Computed values

Q: What does GGA-PBEsol give for RuCu4Ni4 (I4/mmm)?
A: The near-Fermi-level density of states (DOS, window half-width ≈ 0.4 eV) is 1.141 states/eV per atom, the spin polarization P close to the Fermi level is -34.74 %, the Voigt–Reuss–Hill shear modulus is 77.76 GPa, the E$_{Hill}$ is 207.3 GPa, the C11 is 340.6 GPa and the C12 is 110.2 GPa.

Q: What does r2SCAN+SOC give for Au replacing Pd in Al$_8$Pd$_4$Sr (C2/m, monoclinic) (1 out of 8)?
A: The near-Fermi-level density of states (DOS, window half-width ≈ 0.4 eV) is 0.252 states/eV per atom.

Task: estimate the r2SCAN+SOC result for Mo$_2$WZrS$_8$ (P$\bar{6}$m2, hexagonal) (remark: doubtful: the cell's symmetry or starting geometry may have kept it from a lower structure).
Answer: near-Fermi-level density of states (DOS, window half-width ≈ 0.4 eV) 0.138 states/eV per atom

Task: estimate the MVS result for S replacing F in AgPtF$_6$ (R$\bar{3}$, rhombohedral) (1 out of 24).
Answer: near-Fermi-level density of states (DOS, window half-width ≈ 0.4 eV) 0.616 states/eV per atom

Q: What does DFT-LDA give for AlIn$_3$N$_3$As (Pm, monoclinic)?
A: The near-Fermi-level density of states (DOS, window half-width ≈ 0.4 eV) is 0.150 states/eV per atom.

Task: estimate the GGA-PBEsol result for AuNiTe$_4$ (P2/m, monoclinic).
Answer: near-Fermi-level density of states (DOS, window half-width ≈ 0.4 eV) 0.557 states/eV per atom

Q: What does r2SCAN+SOC give for Y replacing Pa in PaP$_2$ (P4/nmm, tetragonal) (1 out of 8) (remark: doubtful)?
A: The near-Fermi-level density of states (DOS, window half-width ≈ 0.4 eV) is 0.659 states/eV per atom.

Task: estimate the rMS-RPBEl result for Zn replacing Mn in B2 MnNi (Pm$\bar{3}$m, cubic) (doped with 25% zinc).
Answer: near-Fermi-level density of states (DOS, window half-width ≈ 0.4 eV) 0.451 states/eV per atom, spin polarization P close to the Fermi level -19.29 %, total spin moment m$_s$ of the cell 14.44 μ_B and maximum local spin moment 3.732 μ_B

Task: estimate the HSE result for S substituting for O in CdO (Fm-3m) (1 in 16).
Answer: near-Fermi-level density of states (DOS, window half-width ≈ 0.4 eV) 0.011 states/eV per atom

Q: What does r2SCAN+D4 give for GaCu$_3$Mg$_2$ (P6$_3$/mmc, hexagonal) (remark: doubtful)?
A: The near-Fermi-level density of states (DOS, window half-width ≈ 0.4 eV) is 0.242 states/eV per atom.

Task: estimate the r2SCAN+rVV10 result for Pt substituting for Ru in Mg3Ru2Ga3 (P-62m) (1 in 6).
Answer: near-Fermi-level density of states (DOS, window half-width ≈ 0.4 eV) 0.436 states/eV per atom

Task: estimate the HSE result for Co replacing Fe in Fe$_2$LaKO$_6$ (P4/mmm, tetragonal) (1 out of 8).
Answer: near-Fermi-level density of states (DOS, window half-width ≈ 0.4 eV) 0.076 states/eV per atom, spin polarization P close to the Fermi level 99.33 %, total spin moment m$_s$ of the cell 29 μ_B and maximum local spin moment 3.622 μ_B

Task: estimate the TM result for a neutral Ba vacancy in BaFeP (P4/nmm) (24-atom cell).
Answer: near-Fermi-level density of states (DOS, window half-width ≈ 0.4 eV) 0.824 states/eV per atom

Task: estimate the r²SCAN result for the neutral P self-interstitial in CuGe$_2$P$_3$ (Imm2, orthorhombic) (30-atom supercell).
Answer: near-Fermi-level density of states (DOS, window half-width ≈ 0.4 eV) 0.130 states/eV per atom

Task: estimate the r2SCAN+D3(BJ)+SOC result for WMo6 (I4/mmm).
Answer: near-Fermi-level density of states (DOS, window half-width ≈ 0.4 eV) 0.577 states/eV per atom

Q: What does AM05 give for Si replacing Al in Sn$_3$AlZr$_5$ (P6$_3$/mcm, hexagonal) (1 out of 4)?
A: The near-Fermi-level density of states (DOS, window half-width ≈ 0.4 eV) is 0.659 states/eV per atom.

Q: What does r²SCAN give for Bi replacing Sb in Sc$_4$CSb$_2$ (I4/mmm, tetragonal) (1 out of 10)?
A: The near-Fermi-level density of states (DOS, window half-width ≈ 0.4 eV) is 0.733 states/eV per atom.

Task: estimate the HISS result for a neutral vacant S site in Nb$_4$B$_2$SnS (P$\bar{6}$m2, hexagonal) (32-atom supercell).
Answer: near-Fermi-level density of states (DOS, window half-width ≈ 0.4 eV) 0.343 states/eV per atom

Q: What does r2SCAN+rVV10 give for a neutral vacant C site in AlNbZrC (P$\bar{6}$m2, hexagonal) (32-atom supercell)?
A: The near-Fermi-level density of states (DOS, window half-width ≈ 0.4 eV) is 0.459 states/eV per atom.

Task: estimate the mBEEF result for LaAu10Ag2 (P-1).
Answer: near-Fermi-level density of states (DOS, window half-width ≈ 0.4 eV) 0.289 states/eV per atom

Q: What does r²SCAN give for a neutral H interstitial in YbAgO2 (R-3m) (28-atom cell) (remark: doubtful)?
A: The near-Fermi-level density of states (DOS, window half-width ≈ 0.4 eV) is 2.341 states/eV per atom.

Task: estimate the r²SCAN result for Ga replacing Zn in ZnFeLa$_2$C (P4/mmm, tetragonal) (doped with 16.7% gallium).
Answer: near-Fermi-level density of states (DOS, window half-width ≈ 0.4 eV) 0.693 states/eV per atom, spin polarization P close to the Fermi level -12.68 %, total spin moment m$_s$ of the cell 5.223 μ_B and maximum local spin moment 1.675 μ_B

Task: estimate the r²SCAN result for a neutral Ca antisite on the Zn site (7-fold site) in Zn$_6$Ca$_2$Si$_3$ (P31m, trigonal) (33-atom supercell).
Answer: near-Fermi-level density of states (DOS, window half-width ≈ 0.4 eV) 0.221 states/eV per atom

Q: What does r2SCAN+SOC give for Sn4Sb2TeSe (Fmm2)?
A: The near-Fermi-level density of states (DOS, window half-width ≈ 0.4 eV) is 0.412 states/eV per atom.